First-principles data

Crystal; System; Functional; Remark; Mean energy of reaction for building up this coverage from zero [eV]
reconstructed (101) surface of α-cristobalite SiO2 with NH2, in which 1.2 NH2 per nm² have been replaced by F; reaction NH2(surface) + 1/2 F2(g) → F(surface) + 1/2 N2(g) + H2(g), simulation cell with a 1.63 nm² cross-section parallel to the surface; r²SCAN+rVV10; "not checked against measurements; the surface is metastable, as it has a lower form"; -2.66
4H-SiC(11-20), clean before adsorbing 1.9 I nm⁻²; reaction HI(g) → I(surface) + 1/2 H2(g), simulation cell with a 1.07 nm² cross-section parallel to the surface; RPBE//r²SCAN+rVV10; r2SCAN+rVV10 missed its lab check on metals; -0.94
initially bare tetragonal SrTiO3(001), TiO2-ended, after adsorbing 0.8 HBr per nm²; reaction HBr(g) → HBr(surface, split or whole), 1.21 nm² cell; RPBE//r²SCAN+rVV10; not checked against measurements; -1.43
F adsorbed on clean cubic TaN(100), coverage 15.6 nm⁻²; reaction F(g) → F(surface), simulation cell with a 0.77 nm² cross-section parallel to the surface; RPBE//r²SCAN+rVV10; "not checked against measurements; a rebuilt layer, which a real surface needn't reach; r2SCAN+rVV10's magnetism here may be an artefact; the slab may be too thin; the starting surface has a lower form"; -5.23
monolayer H-terminated Ge(111) (one H per top Ge atom) after uptake of a further 4.8 H atoms per nm²; reaction H(g) → H(surface), simulation cell with a 1.25 nm² cross-section parallel to the surface; rev-vdW-DF2//r²SCAN+rVV10; "r2SCAN+rVV10 missed its lab check on metals; a rebuilt layer, which a real surface needn't reach"; -2.18
reconstructed clean C54-TiSi2(001) after adsorption of 0.6 Br per nm²; reaction 1/2 Br2(g) → Br(surface), simulation cell with a 1.57 nm² cross-section parallel to the surface; r²SCAN+rVV10; "not checked against measurements; a rebuilt layer, which a real surface needn't reach"; -2.56
clean (110) surface of rutile-phase GeO2 following HBr adsorption to a coverage of 0.9 molecules/nm²; reaction HBr(g) → HBr(surface, split or whole), simulation cell with a 1.07 nm² cross-section parallel to the surface; HSE06//r²SCAN+rVV10; "not checked against measurements; sensitive to the slab's thickness"; -1.55
initially bare Si(111), with adatoms and rest atoms (2×2), after adsorbing 5.2 I per nm²; reaction HI(g) → I(surface) + 1/2 H2(g), 1.53 nm² cell; r²SCAN+rVV10; "this method missed its lab check on metals; a rebuilt layer, which a real surface needn't reach"; -1.91